Computed values

EuAgAs [P6_3/mmc, hexagonal] by r2SCAN -> Eu 5d partial density of states at the Fermi level per eV per Eu atom 0.089, Eu 4f partial density of states at the Fermi level per eV per Eu atom 0.16, Ag 4d partial density of states at the Fermi level per eV per Ag atom 0.011, As 4s partial density of states at the Fermi level per eV per As atom 0.004, As 4p partial density of states at the Fermi level per eV per As atom 0.035
YbZn13 [Fm-3c, cubic] by r2SCAN -> volume 15.4 Å³/atom
La2Pd4CuSi3 [P-4m2] by r2SCAN -> E_form -0.85 eV/atom
Tl5AtCl4 [C2/m, monoclinic] by r2SCAN shifted to the HSE06 gap + SOC -> calculated onset energy in excess of the band gap Eg 0.12 eV, absorption threshold for vertical transitions at α = 10 μm⁻¹ 2.90 eV, absorption coefficient at 589 nm from direct transitions 0.00 per μm, limiting efficiency of a 0.5-micrometre-thick solar cell based on the direct absorption spectrum 15.4 %
YAuSnS3 [Pnma, orthorhombic] by r2SCAN -> average Bader charge of Y 2.03 e, average Bader charge of Au -0.05 e, average Bader charge of Sn 1.14 e, average Bader charge of S -1.04 e
K3YNp2S6 [C2/m] by HSE06 -> calculated VBM–CBM gap 1.56 eV
Y3Mg3RhPd2 [P-62m, hexagonal] by r2SCAN -> average Bader volume per Y atom 17.2 Å³, average Bader volume per Mg atom 7.8 Å³, average Bader volume per Rh atom 43.2 Å³, average Bader volume per Pd atom 37.0 Å³
W2FeB2 [Immm, orthorhombic] by r2SCAN -> nearest-neighbour B–B distance 1.83 Å, nearest-neighbour Fe–B distance 2.10 Å, nearest-neighbour W–B distance 2.32 Å
RhTe [P63/mmc] by r2SCAN -> ε″ (interband, 0.5 eV) 52, ε″ (interband, 0.75 eV) 31, ε″ (interband, 1 eV) 32, ε″ (interband, 1.25 eV) 27, ε″ (interband, 1.5 eV) 17, ε″ (interband, 2 eV) 14
La2YCo [Pnma, orthorhombic] by r2SCAN -> ωp 1.54 eV, √⟨v_F²⟩ 1.71 ×10⁵ m/s, λ × ρ0 38.5 ×10⁻¹⁶ Ω m², smallest intraband plasma frequency 1.50 eV, maximum Drude plasma frequency 1.64 eV, ρ × λ (best axis) 35.0 ×10⁻¹⁶ Ω m²
Tl2PbBr2F2 [I4/mmm] by r2SCAN+rVV10 shifted to the HSE06 gap -> n⊥c (λ = 589 nm) 2.15, refractive index for 589 nm light polarised parallel to the c-axis 2.39
PbTiO3 [Cc, monoclinic] by HSE06 -> calculated direct gap Eg^dir 3.67 eV, calculated band gap with SOC 3.47 eV, calculated Eg^dir (with SOC) 3.52 eV
CdH10C8O12 [P-1, triclinic] by r2SCAN+rVV10 -> per-atom electron population of the occupied O(2p) states 4.8, normalized first moment of the occupied O 2p projected density of states about the VBM -4.75 eV
Ac2NiCoO6 [R-3, rhombohedral] by r2SCAN+U -> hole effective mass mh* in the (001) plane 0.52 m_e, hole effective mass along c 0.50 m_e
Na3GaH6 [Cmc2_1, orthorhombic] by r2SCAN shifted to the HSE06 gap -> static refractive index n(0) 1.62, ε_inf 2.61, optical constant n at 589 nm 1.66, birefringence Δn at long wavelengths 0.027, optical anisotropy Δn (589 nm) 0.033, Abbe no. 21
Mg6InBi5 [P-1, triclinic] by r2SCAN+rVV10 -> nearest-neighbour Mg–Bi distance 2.95 Å, nearest-neighbour Mg–In distance 3.00 Å
In3GaP4 [P-43m, cubic] by r2SCAN -> per-atom electron population of the occupied In(5s) states 1.0, normalized first moment of the occupied In 5s projected density of states about the VBM -5.97 eV, per-atom electron population of the occupied In(5p) states 1.7, per-atom electron population of the occupied Ga(4s) states 1.0, normalized first moment of the occupied Ga 4s projected density of states about the VBM -7.12 eV, per-atom electron population of the occupied Ga(4p) states 1.8
Sr7CaMn4Fe4O24 [R3m, rhombohedral] by r2SCAN+U -> per-atom electron population of the occupied Mn(3d) states 4.8, barycentre of the filled part of the Mn 3d band referenced to the Fermi energy -4.09 eV, per-atom electron population of the occupied Fe(3d) states 5.6, barycentre of the filled part of the Fe 3d band referenced to the Fermi energy -5.82 eV, per-atom electron population of the occupied O(2p) states 5.1, barycentre of the filled part of the O 2p band referenced to the Fermi energy -2.46 eV
K2Cd3F8 [C2/m] by r2SCAN -> E_above_hull 41 meV per atom, cohesive energy 3.54 eV/atom, ρ_calc 3.99 g cm⁻³
AcAl2AmO6 [P42/ncm] by r2SCAN -> average Bader volume per Al atom 3.1 Å³, average Bader volume per Ac atom 18.1 Å³, average Bader volume per Am atom 16.6 Å³, average Bader volume per O atom 11.6 Å³
NiGaSi [F-43m, cubic] by r2SCAN -> wavelength of the reflectance dip 600 nm, R_min at the reflectivity dip 29 %
Ti8C4O3 [C2/m, monoclinic] by r2SCAN -> per-atom electron population of the occupied Ti(3d) states 2.7, barycentre of the filled part of the Ti 3d band referenced to the Fermi energy -3.30 eV, per-atom electron population of the occupied C(2p) states 3.4, barycentre of the filled part of the C 2p band referenced to the Fermi energy -3.98 eV, per-atom electron population of the occupied O(2p) states 5.0, barycentre of the filled part of the O 2p band referenced to the Fermi energy -7.27 eV
K2Cu2GeS4 [P2/c, monoclinic] by r2SCAN -> average Bader charge of K 0.83 e, average Bader charge of Cu 0.48 e, average Bader charge of Ge 1.39 e, average Bader charge of S -1.00 e
K2TlSeS [P2_1/m, monoclinic] by r2SCAN+rVV10 -> per-atom electron population of the occupied K(3p) states 6.0, barycentre of the filled part of the K 3p band referenced to the Fermi energy -14.43 eV, per-atom electron population of the occupied Tl(6s) states 1.5, barycentre of the filled part of the Tl 6s band referenced to the Fermi energy -5.97 eV, per-atom electron population of the occupied Tl(6p) states 1.5, per-atom electron population of the occupied Se(4p) states 4.7